DFT results

## ordered In0.5Ga0.5O (space group R-3m), (11-20) surface plane, 4.5 Å film
LDA results
conduction band minimum below the vacuum level: 4.61 eV

## Ge2InKO6 (space group C2/c), (001) surface plane, 5.4 Å film
PBEsol results
conduction band minimum below the vacuum level: 4.96 eV

## CsRbSb2S4 (space group C2), (100) surface, 15.8 Å film
HSEsol results
conduction band minimum below the vacuum level: 2.21 eV

## Ba3NF3 (space group P21/m), (010) surface, 8.0 Å film
PBEsol results
conduction band minimum below the vacuum level: 1.20 eV

## calcium iodide CaI2 (space group R-3m), freestanding sheet, 1 layer
r2SCAN+rVV10 results
conduction band minimum below the vacuum level: 2.68 eV

## CdHK2Sb (space group P21/m), (010) surface plane, 4.8 Å film
HSEsol results
conduction band minimum below the vacuum level: 1.29 eV

## ordered In0.5Ga0.5As0.5Sb0.5 (space group P3m1), (11-20) surface plane, 8.6 Å film
PBEsol results
conduction band minimum below the vacuum level: 3.89 eV

## GaAlNAs (space group Pmn21), (100) surface, 5.2 Å film
r2SCAN+D4 results
conduction band minimum below the vacuum level: 4.10 eV